First-principles data

KMnF₄ (potassium tetrafluoromanganate(III)) (C2/c, #15) by r2SCAN (remark: the magnetic order is undecided) -> largest atomic magnetic moment 3.21 μ_B, magnetisation μ0M 0.54 T, ferromagnetic stabilization energy relative to the lowest competing magnetic order 0.0 meV per magnetic atom [expt.: KMnF4 (phase not stated): ordered moment = 2.83 μB (for Mn, 1.5 K, neutron powder diffraction)]
NbAcRa₂O₆ (I4/m, #87) by r²SCANh -> theoretical Eg^dir 4.46 eV, calculated density 8.36 g/cc, E_hull (compound itself excluded from the hull) 0 meV atom⁻¹
PdTbSb (P6₃mc, #186) by PBE -> heat of formation -1.08 eV atom⁻¹
InGaSe3 (Cc) by r²SCAN+rVV10 -> calculated density 5.23 g/cc, E_hull (compound itself excluded from the hull) 17 meV atom⁻¹, cohesive energy (E_coh) 3.43 eV atom⁻¹
CuMnSrGe₂ (I-4m2, #119) by r2SCAN -> calculated density 6.00 g/cc, E_hull (compound itself excluded from the hull) 12 meV atom⁻¹, cohesive energy (E_coh) 3.79 eV atom⁻¹, electronic DOS g(EF) 0.21 per eV per atom
Co₂Sr₃O₅Cl₂ (I4/mmm, #139) by r²SCAN+rVV10 -> largest atomic magnetic moment 2.63 μ_B, magnetisation μ0M 0.00 T
Gd(OH)₃·H₂O (P2₁, #4), compare: mixture by PBE against the same mixture -> formation energy from competing phases (GGA-PBE) 11 meV atom⁻¹
ZnNa₂S₂ (P4₂/mcm, #132) by HSE06 -> theoretical Eg^dir 3.25 eV, calculated density 2.78 g/cc
Ti₂YSr₃O₈ (P4mm, #99) by r2SCAN -> calculated density 5.12 g/cc, E_hull (compound itself excluded from the hull) 62 meV atom⁻¹, cohesive energy (E_coh) 6.31 eV atom⁻¹, electronic DOS g(EF) 0.24 per eV per atom
Fe₄TaSc (F-43m, #216), double counting: fixed, kelvin: 600 by PBEsol+DMFT at 600 K with a fixed double counting, paramagnetic -> theoretical paramagnetic-phase band gap from dynamical mean-field theory 0.0 eV, m*/m_band (DMFT) 2.0, electronic specific heat coefficient γ per formula unit from dynamical mean-field theory 52.0 mJ/(mol K²), largest long-time local moment (z component, paramagnetic DMFT) 0.8 μ_B, largest DMFT instantaneous local moment m_inst along the spin quantisation axis 1.97 μ_B
CsOsF₆ (cesium hexafluoroosmate(V)) (F-43m, #216) by r2SCAN -> magnetic moment 0.38 μB/atom
wurtzite lithium fluoride by r2SCAN -> heat of formation -3.14 eV atom⁻¹ [expt.: LiF (Fm-3m): formation enthalpy = -611.7 kJ/mol (298 K)]
OsCrCa₂O₆ (R-3, #148) by r2SCAN -> cell volume per atom 11.2 A^3/atom
V₂Cs₆Br₅F₇ (P4/mmm, #123) by r²SCAN+U (remark: the magnetic order is undecided) -> largest atomic magnetic moment 1.50 μ_B, magnetisation μ0M 0.09 T
ordered CaBr₀.₅Cl₁.₅ (I2₁2₁2₁, #24) by r²SCAN+rVV10 -> magnetic moment 0.00 μB/atom
orthorhombic germanium selenide by HSE06 -> theoretical E_gap 0.34 eV [expt.: band gap = 1.16 eV (orthorhombic)]
Th3SiC (Cmcm) by r2SCAN -> calculated density 10.12 g/cc, E_hull (compound itself excluded from the hull) 31 meV atom⁻¹, cohesive energy (E_coh) 6.51 eV atom⁻¹, electronic DOS g(EF) 0.65 per eV per atom
V₂CuAgSe₄ (I-4, #82) by r²SCAN+rVV10 -> largest atomic magnetic moment 1.87 μ_B, magnetisation μ0M 0.25 T, ferromagnetic stabilization energy relative to the lowest competing magnetic order 36 meV per magnetic atom
InAgLa₂ (Fm-3m, #225) by r2SCAN -> calculated density 6.97 g/cc, E_hull (compound itself excluded from the hull) 18 meV atom⁻¹, cohesive energy (E_coh) 3.74 eV atom⁻¹, electronic DOS g(EF) 0.83 per eV per atom
NaMn2AsS (P4mm) by r2SCAN -> largest atomic magnetic moment 3.89 μ_B, magnetisation μ0M 0.00 T, ferromagnetic stabilization energy relative to the lowest competing magnetic order -501 meV per magnetic atom
Na4Sr2SnAs4 (P63cm) by HSE06 -> theoretical E_gap 1.07 eV
Fe₄Y₂Sr₂O₁₁ (Pm, #6) by r2SCAN -> calculated density 5.41 g/cc, E_hull (compound itself excluded from the hull) 49 meV atom⁻¹, cohesive energy (E_coh) 5.81 eV atom⁻¹
Mg₂K₂TeO₆ (P6₃/mcm, #193) by r²SCAN+rVV10 -> calculated density 3.94 g/cc, E_hull (compound itself excluded from the hull) 15 meV atom⁻¹, cohesive energy (E_coh) 4.42 eV atom⁻¹
LaCmBr₆ (R3, #146) by r²SCAN+rVV10 -> heat of formation -2.09 eV atom⁻¹